crystal & space group & method & remark & result \\
\hline
AgTe₂S & Cm & rVV10 & - & volume 27 Å³/atom \\
SnHfO₄ (tin hafnium oxide) & Pmmm & r²SCAN & without LO-TO splitting & highest phonon wavenumber at q = 0 (without LO–TO splitting) 801 1/cm \\